Computed values

When CuBiO3 (space group R-3c, #167) is calculated with PBE, the formation energy is -0.70 eV atom⁻¹.